DFT results

ωB97M-V/C-PCM//B3LYP-D4 gives the aqueous cleavage of the Si-O bond of SiF-O at a bridgehead of the cage Si(OSiH2O)3SiH (a cluster model of SiO2) by HF with H3O⁺ (3 further explicit waters, etchant at 1 mol/L, its parts already together, associative path) (remark: this method missed its lab check) a ΔG of the reactant complex vs. separated reactants (25 °C) of 41.6 kJ mol⁻¹, a Gibbs free energy of the first transition state (Si-F bond formation and H transfer) relative to the separated reactants at 25 °C of 88.5 kJ mol⁻¹, a ΔG(INT1, adduct) at 25 °C relative to separated reactants of 77.1 kJ mol⁻¹, a ΔG(separated reactants → adduct Int2) at 25 °C of 53.4 kJ mol⁻¹ and a free energy of the product complex with respect to the isolated reactants at 25 °C of 15.2 kJ mol⁻¹.
ωB97M-V/SMD//B3LYP-D4 gives Al–As bond cleavage in AlCl₂(H₂O)-AsH₂ (a cluster model of AlAs) by HBr in aqueous solution (3 additional explicit water molecules, 1 M preassociated etchant, direct pathway without adduct formation) (remark: this method missed its lab check; includes the metal's uptake of water; the metal may hold too few waters) a ΔG of the reactant complex vs. separated reactants (25 °C) of 7.9 kJ mol⁻¹, a ΔG‡ of the first step (H transfer) measured from the separated reactants at 25 °C of 27.5 kJ mol⁻¹, a ΔG(intermediate) vs. separated reactants (bond intact, no new ligand on the metal except H2O, 25 °C) of -80.6 kJ mol⁻¹, a free energy of the second transition state with respect to the isolated reactants, Al–Br bond making and Al–As bond breaking, 25 °C of -46.2 kJ mol⁻¹ and a free energy of the product complex with respect to the isolated reactants at 25 °C of -82.1 kJ mol⁻¹.
r²SCAN-D4/SMD//B3LYP-D4 predicts that the aqueous cleavage of the Si-Ge bond of Si(OH)F2-GeH3 (a cluster model of SiGe) by HF (3 further explicit waters, etchant at 1 mol/L, associative path) (remark: this method missed its lab check) has a ΔG of the reactant complex vs. separated reactants (25 °C) of 16.0 kJ mol⁻¹, a first transition-state Gibbs energy referenced to infinitely separated reactants (silicon–fluorine bond formation and 2 hydrogen transfers, 25 °C) of 29.3 kJ mol⁻¹, a ΔG_IM relative to the sum of the isolated reactants (adduct intermediate, T = 25 °C) of 6.8 kJ mol⁻¹, a relative Gibbs energy of TS2 at 25 °C (Si-Ge cleavage and 2 H transfers, separated reactants set to zero) of 65.2 kJ mol⁻¹ and a free energy of the product complex with respect to the isolated reactants at 25 °C of -85.2 kJ mol⁻¹.
ωB97M-V/C-PCM//B3LYP-D4 gives the aqueous cleavage of the Si-Si bond of SiH3-SiH3 (a cluster model of silicon) by OH⁻ (4 further explicit waters, etchant at 1 mol/L, associative path) (remark: this method missed its lab check) a ΔG of the reactant complex vs. separated reactants (25 °C) of 36.6 kJ mol⁻¹, a G(TS1) − G(separated reactants) for Si–O formation at 25 °C of 40.6 kJ mol⁻¹, a ΔG(INT1, adduct) at 25 °C relative to separated reactants of 30.5 kJ mol⁻¹, a Gibbs free energy of TS2 (Si–Si bond cleavage) relative to the separated reactants at 25 °C of 38.4 kJ mol⁻¹, a free energy of intermediate 2, with the bond cleaved and a new group on the centre, relative to the isolated reactants at 25 °C of 22.5 kJ mol⁻¹ and a ΔG(TS3, H transfer) vs. separated reactants at 25 °C of 22.4 kJ mol⁻¹.
ωB97M-V/SMD//B3LYP-D4 gives Sc–O bond cleavage in Sc(OH)F(H₂O)-OSc(OH)₂(H₂O) (a cluster model of Sc₂O₃) by H₃PO₄ in aqueous solution (explicit solvation by 3 further H2O, 1 mol dm⁻³ etchant, mechanism in which the metal first coordinates the new ligand) (remark: this method missed its lab check; includes the metal's uptake of water; the metal may hold too few waters; forms with a further bridge, which can be much lower, were left out) a ΔG of the reactant complex vs. separated reactants (25 °C) of -123.1 kJ mol⁻¹, a G(TS1) − G(separated reactants) for Sc–O formation at 25 °C of -114.0 kJ mol⁻¹, a ΔG of the first intermediate (bond unbroken, new non-aqua ligand on the metal) vs. separated reactants at 25 °C of -163.2 kJ mol⁻¹, a Gibbs energy of the Sc–O bond-forming transition state (TS2) at 25 °C measured from the reactants at infinite separation of -135.6 kJ mol⁻¹ and a G(INT2) − G(separated reactants) at 25 °C (bond intact, new non-aqua ligand on the metal) of -159.1 kJ mol⁻¹.
LC-ωPBE-D3(BJ)/SMD//B3LYP-D4 gives H₃PO₄-mediated Si–N bond cleavage in the Si(OH)₃-NHSiH₃ cluster model of SiN_x in water (microsolvated with 1 extra H2O, 1 mol·L⁻¹ etchant, associative (via adduct)) (remark: this method missed its lab check) a ΔG of the reactant complex vs. separated reactants (25 °C) of 13.9 kJ mol⁻¹, a G(TS1) − G(separated reactants) for Si–O formation at 25 °C of 34.8 kJ mol⁻¹, a ΔG_IM relative to the sum of the isolated reactants (adduct intermediate, T = 25 °C) of -8.1 kJ mol⁻¹, a Gibbs free energy change ΔG on going from the separated reactants to the second TS (Si–N scission) at 25 °C of 14.8 kJ mol⁻¹ and a free energy of the product complex with respect to the isolated reactants at 25 °C of -40.2 kJ mol⁻¹.
ωB97M-V/C-PCM//B3LYP-D4 gives Si–N bond cleavage by aqueous OH⁻ in the silicon nitride cluster model Si(NH₂)₂(OH)-NHSiH₃ (2 additional explicit water molecules, 1 M etchant, associative mechanism) (remark: this method missed its lab check) a ΔG of the reactant complex vs. separated reactants (25 °C) of -6.6 kJ mol⁻¹, a Gibbs free energy of the first transition state (Si-O bond formation and H transfer) relative to the separated reactants at 25 °C of 49.2 kJ mol⁻¹, a ΔG_IM relative to the sum of the isolated reactants (adduct intermediate, T = 25 °C) of 11.8 kJ mol⁻¹, a relative Gibbs energy of TS2 at 25 °C (Si-N cleavage and 2 H transfers, separated reactants set to zero) of 50.2 kJ mol⁻¹ and a free energy of the product complex with respect to the isolated reactants at 25 °C of -34.6 kJ mol⁻¹.
ωB97M-V/C-PCM//B3LYP-D4 gives the aqueous cleavage of the Si-C bond of Si(OH)2-CH2 in the ring Si(OH)2CH2(SiH2CH2) (a cluster model of SiC or SiCO) by HF (3 additional explicit water molecules, 1 M etchant, associative mechanism) (remark: this method missed its lab check) a ΔG of the reactant complex vs. separated reactants (25 °C) of 21.2 kJ mol⁻¹, a Gibbs free energy of the first transition state (Si-F bond formation and H transfer) relative to the separated reactants at 25 °C of 68.8 kJ mol⁻¹, a ΔG_IM relative to the sum of the isolated reactants (adduct intermediate, T = 25 °C) of 69.8 kJ mol⁻¹, a G(TS2) − ΣG(isolated reactants) for Si–C breaking with 2 H transfers at 25 °C of 108.1 kJ mol⁻¹ and a free energy of the product complex with respect to the isolated reactants at 25 °C of -167.5 kJ mol⁻¹.
ωB97M-V/C-PCM//B3LYP-D4 gives aqueous-phase scission of the aluminum–nitrogen bond in AlCl₂(H₂O)-NHAl(OH)₂(H₂O) (a molecular model for AlN) by the F⁻ ion (explicit solvation by 3 further H2O, 1 mol dm⁻³ etchant, mechanism in which the metal first coordinates the new ligand) (remark: this method missed its lab check; includes the metal's uptake of water; the metal may hold too few waters; forms with a further bridge, which can be much lower, were left out) a ΔG of the reactant complex vs. separated reactants (25 °C) of -53.3 kJ mol⁻¹, a first transition-state Gibbs energy referenced to infinitely separated reactants (aluminum–fluorine bond formation and 2 hydrogen transfers, 25 °C) of -3.9 kJ mol⁻¹, a Gibbs free energy of the intermediate (bond intact, new non-water ligand on the metal) relative to the separated reactants at 25 °C of -74.3 kJ mol⁻¹, a Gibbs free energy change ΔG on going from the separated reactants to the second TS (Al–N scission) at 25 °C of -22.0 kJ mol⁻¹ and a free energy of the product complex with respect to the isolated reactants at 25 °C of -83.0 kJ mol⁻¹.
ωB97M-V/SMD//B3LYP-D4 gives Zr(OH)₃–OZr(OH)₃ + H2O (aqueous Zr–O cleavage, ZrO₂ cluster model) (hydrolysis in pure H₂O, 4 explicit waters in addition to the reactants) (remark: this method missed its lab check; includes the metal's uptake of water; the metal may hold too few waters; forms with a further bridge, which can be much lower, were left out) a ΔG of the reactant complex vs. separated reactants (25 °C) of -92.1 kJ mol⁻¹, a G(TS) − ΣG(isolated reactants) for Zr–O bond cleavage at 25 °C of -41.2 kJ mol⁻¹ and a free energy of the product complex with respect to the isolated reactants at 25 °C of -69.2 kJ mol⁻¹.
ωB97M-V/C-PCM//B3LYP-D4 gives acid hydrolysis of the Ti–O bond in the TiO₂ cluster model Ti(OH)₃-OTi(OH)₃ by aqueous H₃O⁺ (2 extra explicit H2O, [etchant] = 1 M, hydrolysis pathway) (remark: this method missed its lab check; includes the metal's uptake of water; the metal may hold too few waters; forms with a further bridge, which can be much lower, were left out) a ΔG of the reactant complex vs. separated reactants (25 °C) of -36.4 kJ mol⁻¹, a G(TS) − ΣG(isolated reactants) for Ti–O bond cleavage at 25 °C of -5.9 kJ mol⁻¹ and a free energy of the product complex with respect to the isolated reactants at 25 °C of -1.5 kJ mol⁻¹.
PBE0-D3(BJ)/SMD//B3LYP-D4 predicts that the Si–N bond-breaking reaction of SiH(OH)₂-NHSiH₃ (a cluster representing silicon nitride) with F⁻ and NH₄⁺ in water (associative mechanism, 3 additional explicit waters, preformed etchant complex at 1 mol/L) (remark: this method missed its lab check) has a ΔG of the reactant complex vs. separated reactants (25 °C) of 10.8 kJ mol⁻¹, a G(TS1) − G(separated reactants) for Si–F formation at 25 °C of 38.7 kJ mol⁻¹, a ΔG(INT1, adduct) at 25 °C relative to separated reactants of 29.1 kJ mol⁻¹, a Gibbs free energy of the second transition state (H transfer) relative to the separated reactants at 25 °C of 50.2 kJ mol⁻¹, a ΔG(separated reactants → adduct Int2) at 25 °C of 16.2 kJ mol⁻¹ and a ΔG‡ for Si-N cleavage with H transfer via TS3 measured from the separated reactants at 25 °C of 16.1 kJ mol⁻¹.
ωB97M-V/C-PCM//B3LYP-D4 gives the aqueous cleavage of the Si-O bond of Si(OSiH3)F2-OSiH3 (a cluster model of SiO2) by acid hydrolysis with H3O⁺ (no further explicit waters, etchant at 1 mol/L, associative path) (remark: this method missed its lab check; a structure keeps a stray imaginary mode; with so few waters the separated reactants lie too high, so the etchant seems too reactive) a ΔG of the reactant complex vs. separated reactants (25 °C) of 28.8 kJ mol⁻¹.
ωB97M-V/C-PCM//B3LYP-D4 predicts that the aqueous cleavage of the Hf-O bond of Hf(OH)F2-OHf(OH)3 (a cluster model of HfO2) by OH⁻ (3 further explicit waters, etchant at 1 mol/L, hydrolysis) (remark: this method missed its lab check; includes the metal's uptake of water; the metal may hold too few waters; forms with a further bridge, which can be much lower, were left out) has a ΔG of the reactant complex vs. separated reactants (25 °C) of -248.0 kJ mol⁻¹, a G(TS) − ΣG(isolated reactants) for Hf–O bond cleavage at 25 °C of -172.7 kJ mol⁻¹ and a free energy of the product complex with respect to the isolated reactants at 25 °C of -190.7 kJ mol⁻¹.
PBE0-D3(BJ)/SMD//B3LYP-D4 gives the aqueous oxidation of the Si-Si bond of Si(SiH3)F2-SiH3 (a cluster model of silicon) by HO2⁻ (2 further explicit waters, etchant at 1 mol/L, multistep oxidation) (remark: this method missed its lab check) a ΔG of the reactant complex vs. separated reactants (25 °C) of 27.2 kJ mol⁻¹, a ΔG_IM relative to the sum of the isolated reactants (adduct intermediate, T = 25 °C) of -36.4 kJ mol⁻¹, a Gibbs free energy of TS2 (Si–O formation, Si–Si and O–O cleavage, H transfer) relative to the separated reactants at 25 °C of -23.1 kJ mol⁻¹ and a free energy of the product complex with respect to the isolated reactants at 25 °C of -561.6 kJ mol⁻¹.
ωB97M-V/C-PCM//B3LYP-D4 predicts that Ti–O bond cleavage in TiF₃-OTi(OH)₃ (a cluster model of TiO₂) by HF in aqueous solution (explicit solvation by 3 further H2O, 1 mol dm⁻³ etchant, mechanism in which the metal first coordinates the new ligand) (remark: this method missed its lab check; includes the metal's uptake of water; the metal may hold too few waters; forms with a further bridge, which can be much lower, were left out) has a ΔG of the reactant complex vs. separated reactants (25 °C) of -51.8 kJ mol⁻¹, a Gibbs free energy of the first transition state (Ti-F bond formation and H transfer) relative to the separated reactants at 25 °C of -18.1 kJ mol⁻¹, a ΔG of the first intermediate (bond unbroken, new non-aqua ligand on the metal) vs. separated reactants at 25 °C of -84.9 kJ mol⁻¹, a Gibbs free energy of the second transition state (H transfer) relative to the separated reactants at 25 °C of -36.7 kJ mol⁻¹, a G(INT2) − G(separated reactants) at 25 °C (bond intact, new non-aqua ligand on the metal) of -61.0 kJ mol⁻¹ and a ΔG(TS3, Ti–O cleavage) vs. separated reactants at 25 °C of -33.6 kJ mol⁻¹.